First-principles data

K2PdF5 (space group P4/mmm)
functional: r²SCAN+rVV10
shear modulus G: 11 GPa
E-modulus: 30 GPa

monoclinic CaLa2WO7 (space group P21/c)
functional: r²SCAN+rVV10
density: 6.75 g/cm^3
energy relative to competing phases: 4 meV atom⁻¹
cohesive energy of the solid: 6.86 eV per atom

triclinic Ag4Cu8PtP3S16 (space group P1)
functional: DFT-r2SCAN
remark: the magnetic order is undecided
net magnetization: 0.03 μ_B/atom

trigonal CaAg2Se2(10-11) surface (space group P-3m1)
functional: band alignment in G0W0 (on r²SCAN's bands)
ionization energy (G0W0): 5.81 eV
EA (G0W0, most stable surface): 4.14 eV

cubic perovskite BaMoO3 (space group Pm-3m), (211) surface
functional: DFT-PBEsol
surface energy γ: 1.41 J m-2

orthorhombic SrTb2Se4 (space group Pnma)
functional: DFT-HSE06
V/N: 28.0 Å³ per atom

orthorhombic Sr4PdZn3 (space group Pmm2), neutral point defect Vac(Zn)
functional: DFT-r2SCAN
net magnetic moment of the vacancy supercell relative to the pristine supercell: 1 μ_B

orthorhombic CdZn2Se3 (space group Cmc21)
functional: r²SCAN+rVV10
formation energy from the elements: -0.79 eV per atom

double perovskite LiLa2RuO6
functional: DFT-r2SCAN
net magnetization: 0.00 μ_B/atom

Ti2Mo2C3 (space group C2/m), (001) surface
functional: DFT-r2SCAN
surface energy γ: 2.58 J m-2

tetragonal Cu2GaAlTe4 (space group I-42m)
functional: r²SCAN+rVV10
net magnetization: 0.00 μ_B/atom

orthorhombic ZrMnFe(001) surface (space group Amm2)
functional: the study of adsorption in BEEF-vdW (on RPBE's structures)
BEEF-vdW ensemble uncertainty in the O adsorption energy: 0.28 eV

baddeleyite (zirconium dioxide), vanadium on the Zr site
functional: r²SCAN, against HSE06's band edges
donor level below the CBM: 3.08 eV
energy of the defect's acceptor level (E_VBM = 0): 2.75 eV
deepest defect energy level (above the VBM or below the CBM, whichever is closer): 2.45 eV
defect luminescence band maximum: 1.91 eV
classical capture barrier height in the configuration coordinate diagram: 1.07 eV

triclinic Ga14AlTiO24 (space group P1)
functional: DFT-r2SCAN
density: 5.67 g/cm^3
energy relative to competing phases: 19 meV atom⁻¹
cohesive energy of the solid: 5.13 eV per atom

wurtzite magnesium selenide (space group P63mc)
functional: DFT-HSE06
calculated energy gap: 3.65 eV
experiment: MgSe (zinc blende, F-43m): band gap 4.05 eV (300 K)

triclinic CuNbO3F (space group P-1)
functional: r²SCAN+U
maximum on-site magnetic moment: 0.75 μ_B
saturation magnetization: 0.00 T
energy gain of the FM state over the most stable alternative spin configuration: -5 meV per magnetic atom